Computed values

| Compound | Symmetry | System | Functional | Remark | Result |
|---|---|---|---|---|---|
| hydroxylated m-ZrO2(-111) slab with 4.5 bridge-bonded OH per nm² of surface | - | N atom (bonded to 2 C and Hf, and to Zr of the surface; one of 2 alike) of intact adsorbed Hf(NEtMe)4, coverage 0.75 per nm² | r2SCAN ΔSCF on r2SCAN+rVV10 geometries | its lab check passed, but had no case like this; at best metastable, as a reacted form is lower; a bond of the surface opens | E_B(N 1s) (adsorbate-free surface E_vac = 0, calibrated to one experimental line) 402.15 eV |
| TiAl (titanium monoaluminide) | #123 | L10 structure, in compression along [100], other stresses relaxed | r²SCAN | run without spin, though a magnetic state lies lower at the highest stress | σ_true (compression positive) at compressive strain ε = 12% 10.6 GPa; σ_true (compression positive) at compressive strain ε = 14% 11.1 GPa; σ_true (compression positive) at compressive strain ε = 16% 10.7 GPa |
| first transition state in the aqueous cleavage of the Si-N bond of Si(OSiH3)(NH2)2-NHSiH3 (a cluster model of silicon oxynitride) by HF with H3PO4 | - | 3 further explicit waters, etchant at 1 mol/L, its parts already together, associative path; at this point: Si-F forms | ωB97M-V/SMD//B3LYP-D4 | - | Wiberg bond order (WBO) of the silicon–nitrogen bond to the leaving group 0.81; IAO net charge q(Si) of the central atom 1.81 e; IAO charge on the leaving N -1.19 e; Wiberg bond index of the forming Si–F bond 0.13 |
| aqueous cleavage of the Si-C bond of Si(OH)2-CH2 in the ring Si(OH)2CH2(SiH2CH2) (a cluster model of SiC or SiCO) by water | - | 3 further explicit waters, in pure water, direct path with no adduct | B3LYP-D4/C-PCM | this method missed its lab check | free energy rise between the two structures that determine the ωB97M-V barrier (25 °C) 131.1 kJ mol⁻¹ |
| tetragonal perovskite barium metatitanate | - | lead at the titanium position (PbTi) | r²SCAN | the perfect host is probably unstable at 0 K | Bader charge of the Pb atom in charge state 0 2.19 e; Bader charge of the Pb atom in charge state -2 1.41 e |
| reaction Si3H8* → SiH3SiH2* + SiH3* on Si-terminated MnP-type RhSi(011) (b < a < c) with 12.6 Si per nm² preadsorbed | - | 1.58 nm² cell | r2SCAN+rVV10//rev-vdW-DF2 | not checked against measurements; the search may have missed a lower arrangement of the layer | surface reaction energy ΔE, each adsorbate in its own cell -1.20 eV |
| SiCl4 at the Si-terminated (111) surface of CoSi2 precovered by 0.7 iPr-dad per nm² | - | 1.49 nm² cell, iPr-dad: 1,4-diisopropyl-1,4-diazabutadiene | RPBE//rev-vdW-DF2 | the same calculation in rev-vdW-DF2 missed its lab check on clean surfaces; the clean surface's cell may differ in width | ΔE_ads relative to the clean surface (positive = weaker adsorption) 0.03 eV |
| the gas-phase ion-pair formation e⁻ + TeMe(SMe) → TeMe⁻ + SMe⁺ (rearranged) + e⁻ | - | - | B2GP-PLYP-D3(BJ)//ωB97X-D3(BJ) | not checked against measurements | thermochemical onset at 0 K 8.42 eV |
| Ti(NMe2)4 adsorbed on Si(111), with one Cl on each top Si atom | - | coverage 0.87 per nm², intact | r2SCAN+rVV10 | the gap nearly closes, so it's sensitive to the cell and method | closest nonbonded contact between adsorbate H and surface Cl 2.86 angstrom; largest Δd(Ti-N) on adsorption -0.014 angstrom |
| carbon on the oxygen site with added hydrogen near the interface of a-HfO2 on a-InGaZnO4 | - | 6.1 Å into the amorphous InGaZnO4 from interface 1 | r²SCAN | one site in one model; includes a wider rearrangement of the stack; an unsure charge correction; its depth differs with its charge; not checked against measurements | H binding energy at fixed charge state q = +4 (free-atom reference, positive = bound) 0.86 eV |
| AuSn | #194 | NiAs-type structure, in shear on (0001) along [2-1-10], other stresses relaxed | r²SCAN | not checked against measurements; approximate; only a few wavevectors were tested | σ_true at first loss of stability (elastic instability) 3.34 GPa; critical engineering shear strain γ_c for the first lattice instability 15.0 % |
| (0001) face of beta-Si3N4 carrying 6.0 NH2 and 6.0 NH groups per square nanometer | - | etch step (*N)GeF3 + HF(g) → *NH + GeF4(g) (HF breaking the last Ge-N back bond; once the site has reacted with 2 HF; Ge in place of the reacting Si atom; the site also has a dative bond to *NH; the site also has a dative bond to *NH2), 1.50 nm² cell | RPBE//r2SCAN+rVV10 | r2SCAN+rVV10 missed its lab check on barriers; a higher saddle may lie on the way; other bonds change too; the by-product is still bonded; the reference surface relaxed to a lower form | backward barrier from the surface-bound products 1.89 eV |
| thermal ALD of Pt on Pt(111) from Pt(CH2CHCH2)2, then HCOOH | - | doses: 10 Pa for 2 s then 100 Pa for 10 s, with 5 s purges | a mean-field microkinetic model on optB88-vdW//rev-vdW-DF2 (worse than guessing on published processes) | this model missed its lab check; the precursor already loosens a ligand as it lands; the model has no sink for the precursor's carbon, so any that stays limits growth; unlimited, CVD-like growth from an endless supply of gas, with solid C favoured | net per-cycle Pt growth at 100 °C 92 atoms/nm²; net per-cycle Pt growth at 200 °C 9500 atoms/nm²; net per-cycle Pt growth at 300 °C 6.0 atoms/nm²; net per-cycle Pt growth at 400 °C 78 atoms/nm² |
| freestanding (111)-oriented ZrO2 thin film 6 cation layers thick, cut from the ferroelectric orthorhombic Pca2_1 phase | - | polar axis c, with 1 × (OH⁻ added on the positive face and H⁺ added on the negative face), doped with 2 Gd for Zr and 1 O vacancy per 46 Å² cell, dopants in the outermost cation layer at the polarization's negative face | PBEsol on r2SCAN+rVV10 geometries | not checked against measurements; includes a lasting rearrangement of the host | dissolution energy of bixbyite Gd2O3 with displaced host cations forming monoclinic ZrO2 -0.488 eV per Gd |
| AuAl2 | Fm-3m | dissolved Ta, rich limits set by the pure elements or spontaneous vacancies, ignoring other compounds | r²SCAN | this method missed its lab check | equilibrium activation energy for diffusion by the Al vacancy mechanism, relative to its most stable site (Au-rich limit) 2.43 eV; Al-rich equilibrium activation enthalpy of diffusion via V_Al, with its most stable site as the zero of energy 3.16 eV |
| amorphous Y2O3 network | - | one He atom, at one cell's lowest site, centred 1.78 Å from the nearest atom of the undisturbed glass, closest contact He to O 2.42 Å | rev-vdW-DF2 on r2SCAN+rVV10 geometries | not checked against measurements; a learned potential made the glass; bonds of the glass change; counted from a lower form of the glass | ΔE_sol (free gas → dissolved state, negative if exothermic) 0.28 eV |